HgP2 (R3m); rSCAN (remark: doubtful: it includes the strain energy of another functional's geometry); ΔHf 0.03 eV/atom
tetragonal Se3 W1 (#127); GGA-PBEsol; crystal density 4.948 g/cm^3; ⟨dNN⟩ 2.297 Å; a 11.97 Å; cell length c 3.943 Å; average distance from the Se site to its first coordination shell 2.842 Å
tetragonal Al3 Co2 Nb1 (#123); SevenNet-0 (machine-learned potential); ΔHf -0.57 eV/atom
monoclinic Pb6 S1 Se1 Te4 (#8), (100) biaxial strain, ε = -1%; r²SCAN; atomic volume 32.2 Å^3/atom
Cd5Pb3S7Te (Cm); HSE; calculated electronic band gap 2.47 eV
tetragonal C1 Te2 (#136); HSE06+D3(BJ); calculated electronic band gap 0.84 eV
monoclinic As1 La3 O1 S2 (#12); GGA-PBEsol; atomic volume 24.3 Å^3/atom
trigonal Bi1 Ge1 Li1 Te3 (#156); GGA-PBEsol (remark: without LO-TO splitting); ω_max(Γ) 221 cm^-1